Pt4SSe4Te3 [Cm], +2.4% biaxial strain in the (001) plane
functional: PBE+D3(BJ)
computed bandgap energy: 0.00 eV

Sn2CdSSe2 [P3m1]
functional: PET-OMAD-S (machine-learned potential)
remark: without LO-TO splitting
highest Γ-point phonon frequency: 197 cm⁻¹

zinc-blende InSb [F-43m], +1% biaxial strain in the (111) plane
functional: GGA-PBE
lowest optical-branch frequency at the BZ center (negative for an imaginary mode): 161.0 cm⁻¹

SnGeSi2O8 [Immm], -2% uniaxial strain along [100]
functional: r²SCAN
lattice parameter a: 5.622 Å
b: 6.187 Å
c-axis lattice parameter: 6.325 Å
ρ: 5.669 g/cm^3
average nearest-neighbor distance: 1.818 Å
d_min(Ge–first shell): 1.851 Å